{"compound": "a-HfAl2O5", "system": "reaction Al-O + H2O → Al-OH + H-O of one molecule with one Al-O bond, avg. over 2 typical bond sites", "method": "r2SCAN on r2SCAN+rVV10 geometries", "remark": "barely checked against measurements; a learned potential made the glass; probably about 0.2 eV too low, to judge by coupled cluster on molecules; the search is unsure in glasses with a metal; many such bonds gave no path; the molecule may have easier ways to react; at some sites the attacked bond doesn't fully break; at some sites a higher saddle may lie on the way; at some sites it includes a lasting rearrangement of the glass", "transition-state energy (relative to the free gas and the empty glass) [eV]": 1.56}
{"compound": "amorphous InGaZnO4", "system": "O atom (bonded to 1 In, 1 Ga and 1 Zn; 3.05 Å from the defect) at interstitial H (charge +1; as a hydroxyl; nearest metals Ga at 2.3 Å, Zn at 2.4 Å, Zn at 2.6 Å, In at 2.8 Å and In at 2.8 Å)", "method": "LAK on r2SCAN geometries", "remark": "such values missed their lab check; a learned potential made the glass; includes a lasting rearrangement of the glass", "quadrupole coupling C_Q of ¹⁷O [MHz]": 5.47}
{"compound": "SiCl4 adsorbed on Si(111), with one F on each top Si atom", "system": "coverage 0.87 per nm², intact", "method": "r2SCAN+rVV10", "remark": "an idealized termination", "net Bader charge on the adsorbate [e]": 0.03, "vacuum level shift on adsorption [eV]": 0.01}
{"compound": "(100)-cut slab of B1-AlN (Fm-3m) with 6 cationic layers and vacuum on both sides", "system": "clean surface", "method": "r2SCAN+rVV10", "remark": "this method missed its lab check", "change from the bulk in the spacing between cation layers 1 and 2 (counted from the surface, mean of both faces) [%]": -1.7, "change from the bulk in the spacing between cation layers 2 and 3 (counted from the surface, mean of both faces) [%]": 0.3, "change from the bulk in the spacing between cation layers 3 and 4 (counted from the surface, mean of both faces) [%]": -0.1}
{"compound": "F on O's site in amorphous Ga-Zn oxide (Ga:Zn = 5:1)", "system": "at an O site originally bonded to Ga at 1.90 Å, Ga at 1.92 Å, Zn at 2.01 Å, Zn at 2.12 Å, Fermi level at the conduction band minimum, against ½F2 and ½O2", "method": "r²SCAN", "remark": "a learned potential made the glass; not checked against measurements; one site in one model", "formation energy (charge +1) [eV]": -0.17, "formation energy (charge -1) [eV]": 0.58}
{"compound": "the gas-phase reaction Al(N(CH3)2)2(iPr-amd) → AlH(N(CH3)2)(iPr-amd) + CH3NCH2", "system": "iPr-amd: N,N'-diisopropylacetamidinate", "method": "transition-state theory on CCSD(T)//PBE0-D3(BJ) with Lindemann falloff", "remark": "the same calculation in ωB97M-V missed its lab check on main-group rates", "log10 of the rate constant in s⁻¹ (300 °C, in 100 Pa of N2)": -7.5}
{"compound": "wurtzite gallium nitride", "system": "H–H defect pair (H_i–H_i), charge 0, C3v symmetry, local vibrational mode: the 2nd highest of 3, mainly a rattling of the whole H2 molecule, 2-fold degenerate", "method": "r²SCAN", "share of the mode's kinetic energy (on one of the defect's two H)": 0.79, "share of the mode's kinetic energy (on the other of the defect's two H)": 0.17}
{"compound": "clean Ir(111) surface", "system": "etch step SF6(g) → 3 F (each on 1 Ir) + SF3 (near the surface, with no covalent bond to it), where the SF3 is held as a cation (SF6 breaking its S-F bond), A = 1.02 nm² per surface cell", "method": "r2SCAN+rVV10", "remark": "not checked against measurements; a structure isn't fully relaxed", "activation barrier (from the adsorbed state) [eV]": 0.84, "transition-state energy (relative to the separated reactants) [eV]": 0.53, "reverse barrier [eV]": 1.94, "overall barrier (largest rise from any state to a later one) [eV]": 0.84}
{"compound": "cyclo[CCH(O)CH2CH2CCHCH2CH2]_ads → cyclo[CCH(O)CH2CH2CCHCH2CH]_ads + H_ads at the rhodium (111) surface", "method": "RPBE//rev-vdW-DF2", "activation barrier from the adsorbed reactant [eV]": 0.34}
{"compound": "magnesium oxide", "space_group": "Fm-3m, #225", "system": "Na substitutional on Mg (NaMg), charge state -1, free-carrier scattering neglected", "method": "PBEsol (partly with r2SCAN force constants) + T-matrix and Boltzmann transport", "remark": "the same calculation in r2SCAN missed its lab check on dopants that give free carriers; the defect's scattering is probably a little low", "threshold defect concentration (lowering the lattice thermal conductivity at 300 K by 10%) [cm⁻³]": 1.5e+20}
{"compound": "e + BF(OH2) → H2O + BF+ + 2e (dissociative ionization, gas phase)", "method": "r2SCAN-D4//ωB97X-D3(BJ)", "remark": "not checked against measurements; the neutral has a lower form", "thermochemical threshold energy at 0 K [eV]": 10.76}
{"compound": "clean Cu(111) surface", "system": "bis(ethylcyclopentadienyl)ruthenium adsorbed on a full inhibitor layer of aniline (bound by aniline → C6H6N* + ½ H2; 5.4 per nm²), slab cell with a surface area of 1.48 nm²", "method": "r2SCAN+rVV10", "shortest distance from the molecule's H to an inhibitor's H [Å]": 2.22, "height of the precursor's Ru above the undisturbed layer's top heavy atom [Å]": 4.7, "net Bader charge of the adsorbed molecule [e]": 0.00}